Calculations on the reaction Ru(acac)* + O* → Ru* + CH3C(O)2CHC(CH3)O* on Ru(10-15) (acac: acetylacetonate) with rev-vdW-DF2 (remark: a much lower path may exist) yield a Ru-C distance in the transition state (breaking bond) of 4.04 Å, a C-O distance in the transition state (forming bond) of 1.91 Å, a magnitude of the transition state's imaginary frequency (rigid slab) of 359 cm-1, a net Bader charge on the adsorbate in the transition state of -1.51 e and a zero-point correction to the forward barrier of 0.00 eV.

With rev-vdW-DF2//r²SCAN+rVV10, we obtain for the reaction O-H* + RuCpEt(CO)2 → O-RuEt(CO)2* + CpH (RuCpEt(CO)2 = dicarbonyl(cyclopentadienyl)(ethyl)ruthenium) at a full inhibitor layer of (dimethylamino)trimethylsilane (bound by SiMe3(NMe2) + H* → SiC3H9* + C2H7N; 2.8 per nm²) on amorphous SiO2 with 4.1 OH per 100 Å² of surface (1.45 nm² surface unit cell) (remark: not checked against measurements; one patch of a glass that a learned potential made; the slab has a lower form) a reaction energy (from the separated reactants to the adsorbed products) of 2.42 eV.

Calculations on the reaction Ge2H6(g) + H* → GeH3* + GeH4(g) (exchange with a surface group; the molecule's Ge atom gives one of its own H atoms to the leaving group, and takes the surface's) at a surface Si atom on hydrogen-covered silicon (001)-2×1 surface with its in-plane lattice parameter changed by +1.5% (surface cell area 2.44 nm²) with transition-state theory on rev-vdW-DF2//r²SCAN+rVV10 (remark: not checked against measurements) yield a log10 of the rate of crossing the barrier in s⁻¹ (from the gas at 1 Torr, per free site, 400 °C) of -5.2, a log10 of the rate of crossing the barrier in s⁻¹ (from the gas at 1 Torr, per free site, 600 °C) of -3.2, a log10 of the rate of crossing the barrier in s⁻¹ (from the gas at 1 Torr, per free site, 800 °C) of -1.9, a log10 of the rate of crossing the barrier in s⁻¹ (from the gas at 1 Torr, per free site, 1000 °C) of -0.9, a log10 of the rate constant of crossing the barrier in s⁻¹ (from the adsorbed state, 400 °C) of 3.3 and a log10 of the rate constant of crossing the barrier in s⁻¹ (from the adsorbed state, 600 °C) of 5.8.

Calculations on a free-standing (001) nanofilm (thickness 1.17 nm) of MoSi2 (space group I4/mmm) (9 atomic planes, both surfaces ending in Si 1.29 Å above the adjacent Mo plane as cut, ordered H overlayer adsorbed on the upper surface at a coverage of 9.7 atoms nm⁻²) with RPBE on rescaled r²SCAN geometries (remark: not checked against measurements) yield an adsorption energy per H atom (against ½ H2, negative if bound, without zero-point energy) of -0.44 eV.